Simulation summary

Ti3TaC4 (Cmmm) / r2SCAN / average second-order on-site IFC of Ti atoms 256 N/m / average second-order on-site IFC of Ta atoms 324 N/m / average second-order on-site IFC of C atoms 258 N/m
Sr2CaRhO6 (P21/c), at 600 K / r2SCAN / phonon frequency at which cumulative κ_lat reaches 50% of the total 53 cm^-1 / phonon frequency at which cumulative κ_lat reaches 90% of the total 246 cm^-1
Ba2Zr7O16 (R-3), p-type carriers / HSE06 + SOC / Seebeck coefficient S at T = 300 K and doping concentration 1e+18 cm⁻³ 637 μV/K / Seebeck coefficient S at T = 300 K and doping concentration 1e+19 cm⁻³ 439 μV/K / Seebeck coefficient S at T = 300 K and doping concentration 1e+20 cm⁻³ 242 μV/K / Seebeck coefficient S at T = 300 K and doping concentration 1e+21 cm⁻³ 88 μV/K
CoSc7Br12 (R-3) / r2SCAN + SOC (remark: The undoped crystal's own electrons and holes change the coefficient by 10 μV/K or more up to 10¹⁹ per cm³ at 300 K, up to 10²¹ at 600 K and up to 10²¹ at 900 K, and the second set's often at heavier doping and lower temperature too. Those values hang on the gap, and on giving electrons and holes the same relaxation time. r2SCAN usually makes a gap too narrow. HSE06 gives these bands a gap of 0.64 eV) / ni(300 K) 1.2e+19 cm^-3 / ni(600 K) 2.2e+20 cm^-3 / ni(900 K) 6.2e+20 cm^-3